Simulation summary

Task: estimate the ωB97X-D3(BJ) result for the gas-phase reaction Mo(cyclo[CH2CHCHCHCHCHCH])(CO)2 + HOSiH2OSiH2OH → MoH(cyclo[CH2CHCHCHCHCHCH])(OSiH2OSiH2OH)(CO)2 (second reactant: a molecular model of a pair of neighbouring silanols; surface modeled: silica) (remark: a species has a lower, rearranged form).
Answer: H-O distance (broken bond, in the product) 3.57 Å, H-O Mayer bond order (broken bond, in the product) 0.00, Mo-H distance (new bond in the product) 1.70 Å, Mo-H Mayer bond order (new bond in the product) 0.79, Mo-O distance (new bond in the product) 2.10 Å and Mo-O Mayer bond order (new bond in the product) 0.54

Q: What does LAK on r²SCAN geometries give for an O atom (neighbours Ga at 1.90 Å (which has 4 O), Ga at 1.96 Å (4 O), In at 2.27 Å (5 O), In at 2.32 Å (5 O); 2.5 Å from the defect) at an O vacancy (charge +2; the missing O was bonded to 1 In and 2 Ga; nearest metals In at 2.1 Å, Ga at 2.2 Å, Ga at 2.3 Å, Ga at 2.7 Å and Ga at 3.2 Å) in amorphous indium gallium oxide with an atomic In:Ga ratio of 1:1 (remark: such values missed their lab check; a learned potential made the glass; includes a lasting rearrangement of the glass; the sign means little, as η is near 1)?
A: The quadrupole coupling C_Q of ¹⁷O is -1.76 MHz and the field-gradient asymmetry η is 0.85.

Task: estimate the r²SCAN-D4//ωB97X-D3(BJ) result for the reaction Co(SiH3)(CO)4(g) + e⁻ → Co(SiH3)(CO)3⁺(g) + CO(g) + 2e⁻ (remark: not checked against measurements; the double hybrid and the other functionals disagree).
Answer: thermochemical threshold energy at 0 K 9.73 eV

Q: What does DD-PBE0 on HSE06 geometries give for the Si_Al–H_i center in α-Al2O3 (space group No. 167) (charge +1, spin 1/2, about C1 symmetry, nucleus: Si with 6 O at 1.76 to 1.88 Å, part of the defect, 3.61 Å from the atom with the most spin) (remark: this charge is never the stable one)?
A: The net spin on the atom (in its Voronoi cell) is 0.003 electrons.

Q: What does scalar-relativistic MP2 give for the Cl + Se system (two neutral atoms in free space) (lowest electronic state found, relative to the separate atoms) (remark: not checked against measurements)?
A: The interaction energy (0.9 Å apart) is 157.5 eV, the interaction energy (1 Å apart) is 104.2 eV, the interaction energy (1.1 Å apart) is 67.53 eV, the interaction energy (1.2 Å apart) is 42.53 eV, the interaction energy (1.3 Å apart) is 25.84 eV and the interaction energy (1.4 Å apart) is 14.89 eV.

Task: estimate the scalar-relativistic ωB97M-V result for the Se + Mo system (two neutral atoms in free space) (lowest electronic state found, spin-unrestricted) (remark: unlike r2SCAN's).
Answer: net number of unpaired spins (0.3 Å apart) 2, net number of unpaired spins (1.4 Å apart) 2, net number of unpaired spins (1.5 Å apart) 2, net number of unpaired spins (1.6 Å apart) 2 and net number of unpaired spins (1.8 Å apart) 2

Q: What does r²SCAN+rVV10//rev-vdW-DF2 give for AlF(ads) on Ir(111) (remark: the same calculation in rev-vdW-DF2 missed its lab check)?
A: The adsorption energy (negative if bound) is -4.01 eV and the formation energy (against Al(s), HF(g) and H2(g)) is -3.56 eV.

Q: What does HSE06 on r²SCAN+rVV10 geometries give for layered hexagonal (held flat) AlN with B on 16.7% of the cation sites (clamped to the wurtzite phase's (0001) plane at -1% biaxial strain, one quasi-random Al40B8N48 cell) (remark: not checked against measurements)?
A: The energy relative to the wurtzite film is 397.9 meV per formula unit.

Task: estimate the HSE06 ΔSCF on r²SCAN geometries result for Bi on Si's site next to interstitial C in diamond cubic Si (space group Fd-3m) (charge +1, atom: Si with 1 C at 1.77 Å, 2 Si at 2.31 Å and 1 Bi at 2.76 Å, 1.8 Å from the defect) (remark: such values missed their lab check; one k-point can split like atoms by about 0.3 eV; the frozen core may make Si's shifts 10 to 20% too large).
Answer: core-level Si 2p binding-energy shift (relative to the perfect crystal) 0.73 eV

Task: estimate the optB88-vdW//r²SCAN+rVV10 result for the reaction [C2H3O2]* + MoF6 → F* + [C2H3O2]MoF5 at a full inhibitor layer of acetic acid (bound by AcOH + NH2* → C2H3O2* + NH3; 4.3 per nm²), less one molecule per cell, on amorphous Si3N4 with surface densities of 4.3 NH2 and 4.3 NH per nm² (1.16 nm² cell) (remark: not checked against measurements; its edge-sharing tetrahedra may be unusually reactive; one patch of a glass that a learned potential made; the slab has a lower form).
Answer: reaction energy (from the separated reactants to the separated products) 0.00 eV

Q: What does PBE0-D3(BJ)//ωB97X-D3(BJ) give for the gas-phase dissociative electron attachment e⁻ + tBu-amd → (CH3)2CNC(CH3)NC(CH3)3⁻ + CH3 (parent molecule: the neutral radical of the N,N'-di-tert-butylacetamidinato ligand) (remark: not checked against measurements)?
A: The thermochemical threshold energy at 0 K is 0.91 eV.

Task: estimate the r²SCAN+rVV10//rev-vdW-DF2 result for the elementary step CHCHCC* + * → CHCCC* + H* on Al3Ta(110) with Al termination (remark: not checked against measurements).
Answer: reaction energy (each species adsorbed separately) 1.34 eV

Q: What does ωB97M-V/SMD//B3LYP-D4 give for the reaction of HF with Ga(OH)F(H2O)–OGa(OH)2(H2O) (model compound for Ga2O3) that cleaves the Ga–O linkage in aqueous solution (3 further explicit waters, etchant at 1 mol/L, a path on which the metal first binds the new group) (remark: this method missed its lab check; the change with temperature is unreliable; the metal has fewer neighbors than in many solids, so may react far more easily than its film; the metal may hold too few waters; ωB97M-V's barriers on metals are below measured ones; forms with a further bridge, which can be much lower, were left out)?
A: The Gibbs energy barrier at 80 °C (largest rise from the reactants or any minimum reached first) is 42.2 kJ/mol and the log10 of the Eyring rate per bond in s⁻¹ (80 °C, 1 mol/L of etchant) is 6.6.

Task: estimate the ωB97M-V//ωB97X-D3(BJ) result for gaseous MgEt (name: ethylmagnesium) (remark: not checked against measurements).
Answer: adiabatic ionization energy 6.38 eV

Task: estimate the PBEsol on r²SCAN geometries result for a single Mg impurity in OSG (SiCOH) with a CH3/Si ratio of 1 (Fermi level at mid-gap) (remark: not checked against measurements; the glass is a bond-switching model).
Answer: most stable charge state 2 e

Task: estimate the r²SCAN on r²SCAN+rVV10 geometries result for a C atom (bonded to 3 H and Al; one of 3 alike) of intact adsorbed AlMe3 on silanol-terminated α-quartz SiO2(0001) slab (geminal SiOH: 9.7 nm⁻²) (coverage 0.70 per nm²).
Answer: Bader charge of C (ground state) -0.68 e, Bader charge of C (with the core hole, counting its charge) -1.35 e, adsorbate's gain of Bader electrons with the core hole (which overstates the charge transfer) 0.06 and range of the initial-state C 1s shifts over the like atoms (highest less lowest) 0.52 eV

Task: estimate the ωB97X-D3(BJ) result for gaseous RhO2 (name: rhodium dioxide).
Answer: harmonic wavenumber (mode 1 of 3 in ascending order) 192 cm-1, harmonic wavenumber (mode 2 of 3 in ascending order) 848 cm-1 and harmonic wavenumber (mode 3 of 3 in ascending order) 894 cm-1

Task: estimate the DD-r²SCAN result for the point defect Ba_Hf in monoclinic HfO2 (net spin 1 μB at charge -1 and 0 μB at charge -2) (remark: one charge is never the lowest (negative U)).
Answer: mass-weighted displacement ΔQ between the charge states (-1/-2) 5.00 amu^½ Å and largest displacement of an atom between the charge states (-1/-2) 0.31 Å

Q: What does LAK + Boltzmann transport with a constant mean free path give for Hg3Y (space group No. 194) (r2SCAN structure) (remark: the same calculation in r2SCAN missed its lab check; the mean Hall coefficient's sign depends on the scattering that is assumed)?
A: The ordinary weak-field Hall coefficient at 295 K (negative if electron-like) (field along a) is -1.21 ×10⁻¹⁰ m³/C, the ordinary weak-field Hall coefficient at 295 K (negative if electron-like) (field along c) is 2.92 ×10⁻¹⁰ m³/C and the ordinary weak-field Hall coefficient at 295 K (negative if electron-like) (averaged over directions) is 0.164 ×10⁻¹⁰ m³/C.

Task: estimate the scalar-relativistic PBE0 result for the Hg–Hg pair (neutral atoms, isolated) (lowest electronic state found, classical scattering by the repulsive part of the potential, by centre-of-mass energy) (remark: not checked against measurements).
Answer: momentum-transfer cross section (at 100 eV) 6.29 Å², momentum-transfer cross section (at 300 eV) 4.14 Å², momentum-transfer cross section (at 1000 eV) 2.42 Å² and momentum-transfer cross section (at 3000 eV) 1.40 Å²

Task: estimate the rev-vdW-DF2 result for the reaction CH3OH* + Cl* → CH3O* + HCl* on Co(0001) (remark: this method missed its lab check).
Answer: activation barrier from the separately adsorbed reactants 1.23 eV

Q: What does PBE0-D3(BJ)//ωB97X-D3(BJ) give for gas-phase ligand exchange between Ni(TMEDA)Cl2 and BH3 to give NiH(TMEDA)Cl and BH2Cl (tmeda: tetramethylethylenediamine) (remark: not checked against measurements; a ground state's spin is unsure)?
A: The reaction enthalpy at 298 K is 66.9 kJ/mol.

Task: estimate the PBE0-D3(BJ)//ωB97X-D3(BJ) result for the gas-phase protolysis Ru(EtCp)(dmpd) + HCl → Ru(EtCp)Cl + Hdmpd (Hdmpd: 2,4-dimethyl-1,3-pentadiene, dmpd: 2,4-dimethylpentadienyl) (remark: the same calculation in ωB97M-V missed its lab check on activation energies).
Answer: transition-state enthalpy at 298 K (relative to the separated reactants, singlet path, step 2 of 2) 45.9 kJ/mol

Task: estimate the rev-vdW-DF2//r²SCAN+rVV10 result for the ligand transfer F* + Si(CH3)4 → CH3* + SiF(CH3)3, which hands CH3 to a top Ti atom (originally bonded to 4 O and 2 F) on fluorinated anatase TiO2(101) at 10.3 F/nm² (1.16 nm² cell) (remark: r2SCAN+rVV10 missed its lab check on barriers).
Answer: activation barrier (from the adsorbed state) 2.00 eV, transition-state energy (relative to the separated reactants) 1.71 eV, reverse barrier (from the adsorbed products) 1.64 eV and overall barrier (largest rise from any state to a later one, desorption included) 2.00 eV

Q: What does r²SCAN-D4//ωB97X-D3(BJ) give for the gas-phase adduct of WCl5 with N2H4 preceding protonolysis to W(NH2NH)Cl4 and HCl (doublet) (remark: not checked against measurements; strong spin-orbit coupling is left out)?
A: The enthalpy at 298 K relative to the separated reactants is -126.9 kJ/mol.

Q: What does PBE0-D3(BJ) give for the gas-phase reaction MnCl2 → MnCl + Cl?
A: The Mn-Cl distance to the leaving ligand in the reactant is 2.174 Å, the total Wiberg-Mayer bond order to the leaving ligand is 0.61, the relaxed force constant of the bond that breaks is 227 N/m, the Bader charge on the leaving ligand in the reactant is -0.67 e and the electronic dissociation energy to unrelaxed fragments is 443 kJ/mol.

Q: What does B2GP-PLYP-D3(BJ)//ωB97X-D3(BJ) give for the gas-phase dissociative electron attachment e⁻ + ClCN → CN⁻ + Cl (parent molecule: cyanogen chloride) (remark: not checked against measurements)?
A: The thermochemical threshold energy at 0 K is 0.48 eV.

Task: estimate the rev-vdW-DF2 with HSE06 band edges result for Zn on Sn's site in alpha-SnO (space group P4/nmm) (with the pure elements as reservoirs) (remark: an unsure finite-size correction; not checked against measurements).
Answer: formation energy with Fermi level in mid gap 0.56 eV and most stable charge with Fermi level in mid gap 0.00 e

Q: What does scalar-relativistic ωB97M-V give for an isolated pair of neutral P and Rb atoms (lowest electronic state found, classical scattering by the repulsive part of the potential, by centre-of-mass energy) (remark: not checked against measurements)?
A: The momentum-transfer cross section (at 100 eV) is 4.01 Å², the momentum-transfer cross section (at 300 eV) is 2.31 Å², the momentum-transfer cross section (at 1000 eV) is 1.09 Å² and the momentum-transfer cross section (at 3000 eV) is 0.513 Å².

Task: estimate the RPBE//rev-vdW-DF2 result for SiF2I2* dissociation to SiFI2* + F* on Ni-terminated δ-Ni2Si(100) (cell axes ordered b < a < c) (remark: not checked against measurements).
Answer: reaction energy (each species adsorbed separately) -0.49 eV

Q: What does DFT-r2SCAN give for a Ga atom (neighbours O at 1.83, 1.84, 1.89, 2.02 and 2.25 Å; nearest metal Zn at 2.96 Å) in non-crystalline In–Ga–Zn oxide with [In]:[Ga]:[Zn] = 2:1:1 (defect-free, quenched sample 6) (remark: not checked against measurements; a learned potential made the glass)?
A: The initial-state Ga 1s binding-energy shift (relative to its element's mean in the defect-free film) is -0.22 eV.

Q: What does DFT (LDA) give for polar orthorhombic (Pca21) Hf0.5Zr0.5O2 with Ce on 18.8% of the cation sites (stress-free, one quasi-random Hf13Zr13Ce6O64 cell, single domain, axis 1 the long one and 3 along the polarization as counted from fluorite) (remark: not checked against measurements)?
A: The elastic constant C11 is 370 GPa, the elastic constant C22 is 403 GPa, the elastic constant C33 is 393 GPa, the elastic constant C23 is 153 GPa, the elastic constant C13 is 140 GPa and the elastic constant C12 is 164 GPa.